1. Al₂ZrO₅ (space group Cmcm): HSE06 calculated band-gap energy 3.45 eV
2. Ga2Sn2O5 (space group C2/m): r2SCAN+rVV10 calculated band-gap energy 2.11 eV